Computed values

Calculations on Y2NiIr2 (C2/c, monoclinic) with r2SCAN yield a nearest-neighbour bond length d(Ni–Ir) of 2.53 Å and a nearest-neighbour bond length d(Y–Ir) of 2.87 Å. With r2SCAN+U, we obtain for CaCoOsO6 (P312, trigonal) a nearest-neighbour bond length d(Co–O) of 1.88 Å, a nearest-neighbour bond length d(Os–O) of 1.88 Å and a nearest-neighbour bond length d(Ca–O) of 2.38 Å. Calculations on Sc2PaMoO8 (Cmmm, orthorhombic) with r2SCAN yield a nearest-neighbour bond length d(Mo–O) of 1.90 Å, a nearest-neighbour bond length d(Sc–O) of 2.09 Å and a nearest-neighbour bond length d(Pa–O) of 2.10 Å. Calculations on Na3Eu3GaSb4 (P6_3mc, hexagonal) with r2SCAN+rVV10 yield a nearest-neighbour bond length d(Ga–Sb) of 2.67 Å, a nearest-neighbour bond length d(Na–Sb) of 3.02 Å and a nearest-neighbour bond length d(Eu–Sb) of 3.32 Å. Calculations on Sc4FeCo3 (I4/mmm) with r2SCAN yield a nearest-neighbour bond length d(Sc–Co) of 2.71 Å and a nearest-neighbour bond length d(Sc–Fe) of 2.76 Å. With r2SCAN, we obtain for CaRuIrAs2 (I-4m2, tetragonal) a nearest-neighbour bond length d(Ir–As) of 2.43 Å, a nearest-neighbour bond length d(Ru–As) of 2.43 Å and a nearest-neighbour bond length d(Ca–As) of 3.26 Å. With r2SCAN, we obtain for Y2Co3Ru (P6_3/mmc, hexagonal) a shortest Co–Co bond length of 2.46 Å, a nearest-neighbour bond length d(Co–Ru) of 2.68 Å and a nearest-neighbour bond length d(Y–Ru) of 2.94 Å. Calculations on Mg3ZrAg2 (P4/mmm, tetragonal) with r2SCAN yield a nearest-neighbour bond length d(Mg–Ag) of 2.85 Å and a nearest-neighbour bond length d(Mg–Zr) of 3.19 Å. Calculations on KLiIn2I8 (P-3, trigonal) with r2SCAN+rVV10 yield a nearest-neighbour bond length d(In–I) of 2.73 Å, a nearest-neighbour bond length d(Li–I) of 2.95 Å and a nearest-neighbour bond length d(K–I) of 4.17 Å. Calculations on K3TmSc2O6 (C2/m, monoclinic) with r2SCAN yield a nearest-neighbour bond length d(Sc–O) of 2.16 Å, a nearest-neighbour bond length d(Tm–O) of 2.24 Å and a nearest-neighbour bond length d(K–O) of 2.68 Å. Calculations on Y3Fe6CoNi2 (R-3m) with r2SCAN yield a nearest-neighbour bond length d(Fe–Ni) of 2.47 Å, a nearest-neighbour bond length d(Fe–Co) of 2.55 Å, a nearest-neighbour bond length d(Y–Ni) of 2.94 Å and a nearest-neighbour bond length d(Y–Fe) of 2.95 Å. With r2SCAN, we obtain for Mg3Ir4Ga4 (Immm, orthorhombic) a nearest-neighbour bond length d(Ir–Ga) of 2.46 Å and a nearest-neighbour bond length d(Mg–Ir) of 2.70 Å. Calculations on LaAu8Ga4 (I4/mmm, tetragonal) with r2SCAN yield a shortest Ga–Ga bond length of 2.71 Å, a nearest-neighbour bond length d(Au–Ga) of 2.72 Å and a nearest-neighbour bond length d(La–Au) of 3.17 Å. With r2SCAN+rVV10, we obtain for CsRbNaBP2 (C2/m, monoclinic) a nearest-neighbour bond length d(B–P) of 1.77 Å, a nearest-neighbour bond length d(Na–P) of 2.89 Å, a nearest-neighbour bond length d(Cs–B) of 3.34 Å and a nearest-neighbour bond length d(Rb–B) of 3.35 Å. With r2SCAN, we obtain for Sr2MgIr4Sn3 (P-4m2, tetragonal) a nearest-neighbour bond length d(Ir–Sn) of 2.63 Å, a nearest-neighbour bond length d(Mg–Ir) of 2.67 Å and a nearest-neighbour bond length d(Sr–Ir) of 3.39 Å. With r2SCAN+rVV10, we obtain for Rb3Pb2NpSe6 (C2/m) a nearest-neighbour bond length d(Np–Se) of 2.82 Å, a nearest-neighbour bond length d(Pb–Se) of 3.03 Å and a nearest-neighbour bond length d(Rb–Se) of 3.38 Å.